DFT results

We ran DFT (r2SCAN) on Sn2Au3Sr (P-1, No. 2) and found that its electronic density of states near the Fermi level (within about 0.4 eV) is 0.316 states/eV per atom.
When ZnPt4Ir2La2 (C2/m, No. 12) is calculated with DFT-LDA, the electronic density of states near the Fermi level (within about 0.4 eV) is 0.806 states/eV per atom.
When NiRhTi2Sb2 (R3m, No. 160) is calculated with PET-OMat-S (machine-learned potential), the ΔE_f is -0.66 eV/atom.
We ran MACE-MPA-0 (machine-learned potential) on a V_Na[0] center in a sheet of HfNa2I6 (supercell size: 36 atoms, reference: pure elements) and found that its E_f is 2.48 eV.
When TaLi3O4 (C2/m, No. 12) is calculated with DFT (PBEsol), the lattice constant a is 9.800 Å, the b-axis lattice constant is 3.034 Å, the c lattice constant is 5.112 Å, the calculated density is 5.944 g/cc, the mean NN distance is 1.989 Å and the average distance from Ta to its 6 nearest neighbors is 1.998 Å.
We ran hybrid DFT (HSE06) on AlCd2CuS4 (I-4, No. 82) and found that its elastic tensor component C44 is 36.18 GPa, its ν_H is 0.363, its polycrystalline longitudinal sound velocity is 5.285 km/s, its v_t (polycrystal) is 2.450 km/s and its Θ_D (elastic) is 294.1 K.
When a Ba_Cs center (site 2 of 2) in Cs3As2Cl9 (P-3m1, No. 164) (on 1 of 6 sublattice sites) is calculated with DFT (PBEsol), the total spin moment per cell is 1 Bohr magnetons and the highest spin moment of any atom is 0.364 Bohr magnetons.
We ran DFT-LDA on a (100)-oriented AlGa2N2As surface (Imm2, No. 44) (slab thickness = 6.8 Å) and found that its calculated band gap is 0.00 eV.